Simulation summary

compound  symmetry  case  lab value  theory  remark  result
Al1 As1 In1 P1  R3m  Si replacing P (Si_P) (next to 1 Al and 3 In), 1 in 8  -  DFT (PBEsol)  -  lattice constant a 4.074 Å; unit-cell parameter c 40.40 Å; average distance from the impurity site to the 4 nearest atoms 2.496 Å; relative change in mean atomic volume 0.442 %
YZrCl2  -  sheet  -  r2SCAN meta-GGA  doubtful  E_vac − EF 5.0 eV
pre-perovskite lead titanate  I4/m  Bi replacing Pb (Bi_Pb), 1 in 8  -  r2SCAN meta-GGA  doubtful  total spin magnetic moment of the cell 0.333 μ_B; highest spin moment of any atom 0.037 μ_B
Cd1 Se3 Te1 Zn3  R3m  -  -  PET-OMAD-S (machine-learned potential)  -  formation energy from the elements -0.6 eV/atom
Ga2AlP2Sb  P3m1  (11-20) surface, 8.1 Å film  -  PW91  -  VBM depth below vacuum 4.9 eV
2H-SnS2  P-3m1  -  -  optB86b-vdW  -  average electron effective mass 0.38 m_0
Ag3 Tl1  Fm-3m  -  -  PBE+D3(BJ)  doubtful  N(E) within ~0.4 eV of EF 0.276 states/eV per atom
phenacite-type germanium nitride (0001) surface  -  7.7 Å film  -  SevenNet-l3i5+D3(BJ) (machine-learned potential)  -  surface energy per unit area 2.3 J m⁻²
zinc blende gallium antimonide (110) surface  -  6.6 Å film  ionisation energy 4.79 eV (single crystal, (110) face, 1x1 surface)  HSE06 hybrid DFT  -  VBM depth below vacuum 5.0 eV
Ge1 Sb2 Se2 Te2 (10-11) surface  R-3m  3.5 Å film  -  DFT-LDA  -  surface energy per unit area 0.5 J m⁻²
C1 Ge1 Si2  P3m1  P replacing C (P_C), 1 in 9  -  PET-OMAD-S (machine-learned potential)  -  substitution energy E_sub -1.3 eV
C2 Mo1 Si1  P-4m2  In replacing Mo (In_Mo), 1 in 8  -  DFT (PBE)  doubtful: it includes the strain energy of another functional's geometry  substitution energy E_sub 0.0 eV
ZnO  P42/mnm  -  ZnO (P63mc): density 5.66 g/cm³ (300 K)  DFT (PBEsol)  -  lattice constant a 5.528 Å; unit-cell parameter c 3.249 Å; volumetric mass density 5.445 g/cm^3; nearest-neighbor distance averaged over all atoms 1.942 Å; shortest interatomic distance d_min 1.942 Å
rhombohedral vanadium sesquioxide (0001) surface  -  7.1 Å film  -  DFT (PBEsol)  doubtful  net magnetic moment μ 0.2 Bohr magnetons per atom
thiospinel magnesium thiochromite  -  Pd replacing Cr (Pd_Cr), 25% Pd  -  DFT (PBEsol)  doubtful: the moment doesn't fit the electron count, so bands are partly filled on this k-mesh  total spin magnetic moment of the cell 8.308 μ_B; highest spin moment of any atom 2.784 μ_B
ordered Ge0.125Si0.875  P1  neutral Si-site vacancy (V_Si) (site 3 of 7), 32-atom cell, Ge-rich  -  r2SCAN meta-GGA  doubtful: it includes the strain energy of another functional's geometry  energy of formation 3.7 eV
Co1 Ge1 Ni1 Si1 (010) surface  P2_1/m  4.9 Å film  -  SevenNet-0 (machine-learned potential)  -  surface energy per unit area 1.4 J m⁻²
ordered Mg0.5Zn0.5O (100) surface  Pmn2_1  9.8 Å film  -  DFT (PBEsol)  -  nearest-neighbor distance averaged over all atoms 1.928 Å; distance between the top and bottom atomic planes of the slab 8.201 Å; shortest interatomic distance d_min 1.869 Å
ordered Cd0.2Hg0.8S (100) surface  Imm2  4.2 Å film  -  HSE06 hybrid DFT  -  VBM depth below vacuum 6.2 eV
N1 Ta1 Ti1 (100) surface  Cmmm  14.0 Å film  -  DFT (PBEsol)  -  computed band-gap energy 0.0 eV
C2 Si1 Ta1  P3m1  neutral interstitial H atom (H_i), 36-atom cell  -  AM05  -  N(E) within ~0.4 eV of EF 0.292 states/eV per atom
ordered Sn0.375Si0.625  P3m1  B replacing Si (B_Si) (site 3 of 5), 1 in 20  -  DFT (PBE)  -  substitution energy E_sub 0.5 eV
Nb1 S2 Se2 W1  P3m1  P replacing Se (P_Se) (next to 3 Nb), 1 in 8  -  r2SCAN+D3(BJ)  -  N(E) within ~0.4 eV of EF 0.360 states/eV per atom
TaMoN2  P-3m1  (10-10) surface, 5.0 Å film  -  DFT (PBE)  doubtful: it includes the strain energy of another functional's geometry  surface energy per unit area 1.9 J m⁻²
niobium diselenide  -  two-dimensional structure, under +2.4% of biaxial strain in its plane  -  DFT (PBE)  doubtful  N(E) within ~0.4 eV of EF 0.710 states/eV per atom
ordered Ge0.25Si0.75O2  Cmmm  -  -  rigid-ion Morse (force field)  -  V/N 9 Å^3/atom
Ga2Al2NP3  Cm  -  -  DFT (PBE)  -  computed band-gap energy 1.0 eV
S1 Se1 Te2 Zn4  P-42m  -  -  PBEsol+D3(BJ)  -  polycrystalline longitudinal sound velocity 4.057 km s⁻¹; polycrystalline shear wave velocity 2.063 km s⁻¹; Debye characteristic temperature from elastic data 238.0 K
Mo2 Nb2 W3  C2/m  -  -  r2SCAN meta-GGA  -  N(E) within ~0.2 eV of EF 0.426 states/eV per atom
α-lithium aluminate (11-20) surface  -  7.1 Å film  -  r2SCAN meta-GGA  -  computed minimum direct band gap 3.905 eV
Al8 Co3  C2/m  -  -  DFT-LDA  -  formation energy from the elements -0.3 eV/atom
actinium dihydride  Fm-3m  -  a = 5.67 Å (CaF2 type, hydrogen content uncertain, AcH2+x, X-ray diffraction)  r2SCAN meta-GGA  -  lattice constant a 5.919 Å